rhombohedral CuLiO2(10-17) (R-3m, no. 166)
functional: r²SCAN+U+rVV10
surface energy: 1.22 J/m²